Calculated properties

compound; space group; system; theory; remark; highest zone-center phonon frequency [cm⁻¹]
Ta2MoCN2; No. 40; -; SevenNet-l3i5 (machine-learned potential); without LO-TO splitting; 719
CuLi; No. 221; on the lattice of PdLi; HSE12s+SOC; without LO-TO splitting; 357
SnGe5Si2; Pmm2; -; r²SCAN; without LO-TO splitting; 396
HfAg; No. 51; -; PBEsol; without LO-TO splitting; 161
SrClBr; R-3m; -; SevenNet-0 (machine-learned potential); without LO-TO splitting; 160
ordered SnSe0.75Te0.25; No. 166; +0.75% biaxial strain in the (0001) plane; r²SCAN; without LO-TO splitting; 153
Na2GeBr4; No. 65; -; PBEsol; without LO-TO splitting; 198
SrIn2H2; No. 164; -; PET-OMAD-S (machine-learned potential); without LO-TO splitting; 1088
Rh2In2Sn; No. 164; -; HSEsol; without LO-TO splitting; 206
CdTl2Cl2; I4/mmm; -; r²SCAN; without LO-TO splitting; 145
Li3WO3F3; No. 146; -; PBEsol; without LO-TO splitting; 927
MgYAlSi2; No. 156; -; HSE03; without LO-TO splitting; 368
PbCd2ZnSe4; No. 6; -; PBEsol; without LO-TO splitting; 214
VSnS3Se; P3m1; on the lattice of VPtS3Se; r2SCAN+D3(BJ); without LO-TO splitting; 396
Cd2HgSeTe2; No. 44; -; r²SCAN; without LO-TO splitting; 165
NiAuPb2; No. 164; -1.2% biaxial strain in the (10-10) plane; HSE06; without LO-TO splitting; 210